First-principles data

r2SCAN+rVV10 gives TiAs₂O₆ClF (P3, No. 143) (remark: doubtful: it includes the strain energy of another functional's geometry) an energy of mixing ΔE_mix (reference states: TiAs₂O₆F₂ and TiAs₂O₆Cl₂, both in space group P3̄) of 3.569 meV per atom.